{"compound": "WTc3", "space_group": "P63/mmc", "system": "(0001) surface", "method": "r²SCAN", "surface energy [J m⁻²]": 2.41}
{"compound": "manganese aluminum silicide MnAlSi", "space_group": "I4mm", "system": "(103) face, spin polarization neglected", "method": "r²SCAN", "remark": "may be polar", "surface energy [J m⁻²]": 2.44}
{"compound": "NiGeO3", "space_group": "C2/c", "system": "(010) face", "method": "r2SCAN+U", "surface energy [J m⁻²]": 1.07}
{"compound": "strontium zinc fluoride Sr2ZnF2", "space_group": "I4/mmm", "system": "(101) face", "method": "r²SCAN", "surface energy [J m⁻²]": 0.43}
{"compound": "Ca3YO4", "space_group": "I4/mmm", "system": "(101) surface", "method": "PBEsol", "surface energy [J m⁻²]": 1.01}
{"compound": "mercury telluride HgTe3", "space_group": "Im-3m", "system": "(411) face", "method": "r2SCAN+rVV10", "surface energy [J m⁻²]": 0.35}
{"compound": "Mo3Ir", "space_group": "Pm-3n", "system": "(111) surface", "method": "r²SCAN", "surface energy [J m⁻²]": 3.05}
{"compound": "Sn2GeO6", "space_group": "P42/mnm", "system": "(101) face", "method": "r²SCAN", "surface energy [J m⁻²]": 1.41}
{"compound": "CdZn2Ge3As2P4", "space_group": "I-42d", "system": "(106) face", "method": "r²SCAN", "surface energy [J m⁻²]": 0.78}
{"compound": "Cs6Ta5ReOCl4F30", "space_group": "P1", "system": "(13-1) face", "method": "r2SCAN+rVV10", "surface energy [J m⁻²]": 0.18}
{"compound": "ZnZr2WO8", "space_group": "I-42m", "system": "(103) surface", "method": "PBEsol", "remark": "perhaps lowered by a distortion", "surface energy [J m⁻²]": 0.86}
{"compound": "cadmium zinc antimonide CdZnSb4", "space_group": "F222", "system": "(311) face", "method": "r2SCAN+rVV10", "surface energy [J m⁻²]": 0.50}
{"compound": "MgSnP2", "space_group": "I-42d", "system": "(102) surface", "method": "r²SCAN", "surface energy [J m⁻²]": 0.82}
{"compound": "Cu3VO4", "space_group": "I-42m", "system": "(213) surface", "method": "r2SCAN+U", "remark": "perhaps lowered by a distortion", "surface energy [J m⁻²]": 0.60}
{"compound": "Be2GeN2", "space_group": "Cmc21", "system": "(310) surface", "method": "r²SCAN", "surface energy [J m⁻²]": 1.45}
{"compound": "Ta-Al-Sn compound Ta6AlSn", "space_group": "Pm-3", "system": "(321) face", "method": "PBEsol", "surface energy [J m⁻²]": 2.40}
{"compound": "aluminum silicide Al3Si2", "space_group": "Pmma", "system": "(100) face", "method": "PBEsol", "surface energy [J m⁻²]": 1.13}
{"compound": "zinc cobalt oxide ZnCo2O4", "space_group": "Fd-3m", "system": "(311) face, spin polarization neglected", "method": "r²SCAN", "remark": "may be polar", "surface energy [J m⁻²]": 2.15}
{"compound": "niobium molybdenum carbide Nb4MoC5", "space_group": "R-3m", "system": "(10-17) face", "method": "r²SCAN", "surface energy [J m⁻²]": 1.72}
{"compound": "Cs3LuHf2Ge3TeO16", "space_group": "Cm", "system": "(001) face", "method": "r²SCAN", "remark": "may be polar", "surface energy [J m⁻²]": 0.76}
{"compound": "mercury beryllium telluride Hg3Be4Te7", "space_group": "C2", "system": "(421) face", "method": "r²SCAN", "surface energy [J m⁻²]": 0.27}
{"compound": "magnesium tin nitride Mg2SnN", "space_group": "Pbcm", "system": "(001) face", "method": "r²SCAN", "surface energy [J m⁻²]": 0.79}
{"compound": "barium gallium silicide BaGa2Si4", "space_group": "Fddd", "system": "(133) face", "method": "r²SCAN", "surface energy [J m⁻²]": 0.77}
{"compound": "sodium zinc tin germanide Na2ZnSn4Ge", "space_group": "I-42d", "system": "(001) face", "method": "r²SCAN", "surface energy [J m⁻²]": 0.62}